We ran r2SCAN on YSc$_{3}$Se$_{4}$ in Cmmm, No. 65 and found that its shear modulus is 42.4 GPa, its Young's modulus is 109 GPa, its Poisson ratio is 0.29, its density is 5.26 g/cm³, its hydrostatic bulk modulus is 86.6 GPa and its universal anisotropy index is 2.5.
We ran r2SCAN on HfOSe in P213 and found that its shear modulus is 61.2 GPa, its Young's modulus is 160 GPa, its Poisson ratio is 0.31, its density is 9.28 g/cm³, its hydrostatic bulk modulus is 141 GPa and its universal anisotropy index is 0.03.
We ran r2SCAN on La$_{2}$Hf$_{2}$O$_{7}$ in Cmc2$_{1}$, No. 36 and found that its shear modulus is 61.0 GPa, its Young's modulus is 156 GPa, its Poisson ratio is 0.28, its density is 7.74 g/cm³, its hydrostatic bulk modulus is 105 GPa and its universal anisotropy index is 1.9. Experimentally, La2Hf2O7 (pyrochlore, Fd-3m) has a density of 7.84 g/cm³.
When VS$_{2}$ in P6$_{3}$mc, No. 186 is calculated with r2SCAN+rVV10, the shear modulus is 29.9 GPa, the Young's modulus is 74.3 GPa, the Poisson ratio is 0.24, the density is 3.62 g/cm³, the hydrostatic bulk modulus is 34.2 GPa and the universal anisotropy index is 5.5.
When LaY$_{2}$SnC in P4/mmm, No. 123 is calculated with r2SCAN, the shear modulus is 55.8 GPa, the Young's modulus is 135 GPa, the Poisson ratio is 0.21, the density is 5.89 g/cm³, the hydrostatic bulk modulus is 77.5 GPa and the universal anisotropy index is 0.25.
We ran r2SCAN+U on Mg$_{3}$Mn$_{4}$O$_{7}$ in Immm, No. 71 and found that its shear modulus is 88.6 GPa, its Young's modulus is 225 GPa, its Poisson ratio is 0.27, its density is 4.66 g/cm³, its hydrostatic bulk modulus is 161 GPa and its universal anisotropy index is 0.20.
We ran r2SCAN on HfRuRhIn in F$\bar{4}$3m, No. 216 and found that its shear modulus is 103 GPa, its Young's modulus is 265 GPa, its Poisson ratio is 0.28, its density is 12.5 g/cm³, its hydrostatic bulk modulus is 199 GPa and its universal anisotropy index is 0.03.